| compound | system | theory | remark | smallest bonded Si–Co distance [angstrom] | maximum Si–Co bond length [angstrom] | minimum Si–Si bond length [angstrom] | Si-Si bond length (max) [angstrom] | substrate–adsorbate bond distance d(Si–S) [angstrom] |
|---|---|---|---|---|---|---|---|---|
| bare CoSi2(111), ending in a Si-Co-Si trilayer | surface Si atom (bonded to 3 Co and 2 Si, and to S of the adsorbate; level with the adsorbate-free surface's top heavy atom) beside intact adsorbed COS, coverage 0.91 per nm² | r2SCAN+rVV10 | at best metastable, as a reacted form is lower | 2.24 | 2.31 | 2.56 | 2.58 | 2.24 |